First-principles data

crystal	symmetry	theory	lowest optical phonon at the zone centre (negative if imaginary) [cm⁻¹]
AlSnS$_2$	I4/mcm, tetragonal	LDA	65.86
BeHg$_4$Te$_5$	Cm, monoclinic	PET-MAD-S 1.6 (machine-learned potential)	20.04
HfPd$_4$Zn$_5$	P4/mmm, tetragonal	PET-MAD-S 1.6 (machine-learned potential)	55.25
PtPd$_3$Cu$_3$	R$\bar{3}$, rhombohedral	SevenNet-l3i5 (machine-learned potential)	80.42
Ca$_4$Zn$_3$In	I4/mmm, tetragonal	PET-OMat-S (machine-learned potential)	56.36
TiW$_2$Mn	F$\bar{4}$3m, cubic	PBEsol	191.8
Ba$_3$TcO$_6$	C2/m, monoclinic	PBEsol	72.02
Hg$_2$ZnSeTe$_2$	Cm, monoclinic	PBEsol	23.78
LaCr$_2$P$_2$	I4/mmm, tetragonal	PBEsol	128.4
V$_2$TiO$_5$	Cmcm, orthorhombic	PBEsol	87.84
PtNi$_3$Cu$_2$Al$_4$	P3m1, trigonal	PET-OMat-S (machine-learned potential)	72.28
Ta$_3$Mo$_2$Rh	P4/mmm, tetragonal	MACE-MPA-0 (machine-learned potential)	70.93
LaMnSbO$_6$	P312, trigonal	SevenNet-l3i5 (machine-learned potential)	98.05
BaLaPd$_2$P$_2$	P$\bar{3}$m1, trigonal	MACE-MPA-0 (machine-learned potential)	61.18
Ti6Sn2O	Fm-3m	SevenNet-l3i5 (machine-learned potential)	98.27
Ti$_4$NO	I4$_1$md, tetragonal	PBEsol	45.46